Computed values

| formula | space group | system | method | remark | result |
|---|---|---|---|---|---|
| Co7Ag | #187 | +1.2% uniaxial strain along [11-20] | MACE-MPA-0 (machine-learned potential) | - | E_strained − E_unstrained 1.006 meV/atom; uniaxial stress (tension positive) 2.223 GPa |
| Cu4Ag3Sn3 | #156 | -4.5% biaxial strain in the (0001) plane, other dimensions held | SevenNet-l3i5 (machine-learned potential) | - | E_strained − E_unstrained 46.34 meV/atom; avg. in-plane stress (+ = tension) -9.593 GPa |
| Cs2AuH5 | #107 | -3% biaxial strain in the (001) plane, other dimensions held | SevenNet-l3i5 (machine-learned potential) | - | E_strained − E_unstrained 3.521 meV/atom; avg. in-plane stress (+ = tension) -0.918 GPa |
| LuBiO4 | #14 | +0.5% uniaxial strain along [001] | r²SCAN | - | E_strained − E_unstrained 0.196 meV/atom; uniaxial stress (tension positive) 0.966 GPa |
| UPtIn | P-62m | +4.5% biaxial strain in the (10-10) plane, other dimensions held | SevenNet-l3i5 (machine-learned potential) | - | E_strained − E_unstrained 61.62 meV/atom; avg. in-plane stress (+ = tension) 8.613 GPa |
| Ti2SnPtS8 | #10 | +1% biaxial strain in the (001) plane, other dimensions held | r²SCAN+D3(BJ) | - | E_strained − E_unstrained 1.934 meV/atom; avg. in-plane stress (+ = tension) 1.688 GPa |
| Mn2PdNiSb2 | #160 | +2% biaxial strain in the (0001) plane | MACE-MPA-0 (machine-learned potential) | - | E_strained − E_unstrained 7.096 meV/atom; avg. in-plane stress (+ = tension) 2.986 GPa |
| Pb2Sn2SeS3 | #65 | +0.5% uniaxial strain along [001] | MACE-MPA-0 (machine-learned potential) | - | E_strained − E_unstrained 0.096 meV/atom; uniaxial stress (tension positive) 0.225 GPa |
| MoCo4Al5 | #123 | +2.4% biaxial strain in the (001) plane | HSE03 | doubtful | E_strained − E_unstrained 16.25 meV/atom |
| B2O3-I | - | +3% uniaxial strain along [0001], other dimensions held | MACE-MPA-0 (machine-learned potential) | - | E_strained − E_unstrained 0.618 meV/atom; uniaxial stress (tension positive) 0.620 GPa |
| CoPt3Al12 | #123 | -0.75% biaxial strain in the (001) plane | EAM (force field) | - | E_strained − E_unstrained 0.897 meV/atom; avg. in-plane stress (+ = tension) -1.272 GPa |
| Zn7Cu | Fmmm | -4.5% biaxial strain in the (010) plane | SevenNet-l3i5 (machine-learned potential) | - | E_strained − E_unstrained 15.77 meV/atom; avg. in-plane stress (+ = tension) -4.213 GPa |